Calculated properties

TeI, 2D slab, +0.75% biaxial strain in its plane by WC → calculated smallest direct gap 0.756 eV